orthorhombic Hf3P2 (Pnma); r²SCAN; elastic constant (C11): 270 GPa; elastic constant (C12): 119 GPa; elastic constant (C13): 90.1 GPa; elastic constant (C22): 230 GPa; elastic constant (C23): 129 GPa; elastic constant (C33): 257 GPa
tetragonal BaPdCuSb2 (P4/nmm); r²SCAN; formation energy: -0.71 eV per atom
Rb2NaVSe4 (Fddd); r²SCAN+rVV10; mean Bader basin volume (Rb): 30.2 Å³; mean Bader basin volume (Na): 10.2 Å³; mean Bader basin volume (V): 10.8 Å³; mean Bader basin volume (Se): 45.0 Å³
orthorhombic Sc14HfAl (Amm2); r²SCAN; site moments (Hf): 0.06 μB
orthorhombic K5RhO4F2 (Amm2); r²SCAN; energy above hull: 65 meV/atom; cohesive energy: 3.67 eV/atom; density: 2.88 g/cm³
VWCrRh9 (R3m); r²SCAN; mean Bader basin volume (V): 9.2 Å³; mean Bader basin volume (W): 12.9 Å³; mean Bader basin volume (Cr): 9.7 Å³; mean Bader basin volume (Rh): 14.7 Å³
monoclinic TlHI2 (P2_1/c); r²SCAN+rVV10; electrons per atom (filled shells, Tl 6s): 2.0; band centre from the valence band top (filled shells, Tl 6s): -3.99 eV; electrons per atom (filled shells, Tl 6p): 0.9; electrons per atom (filled shells, H 1s): 0.7; band centre from the valence band top (filled shells, H 1s): -5.00 eV; electrons per atom (filled shells, I 5p): 5.2
orthorhombic TeS2 (Pbcn); r²SCAN+rVV10; gap slope with pressure: -186 meV/GPa; theoretical gap slope with log volume: 3.05 eV; theoretical least direct gap slope with log volume: 3.05 eV; hydrostatic bulk modulus: 16.4 GPa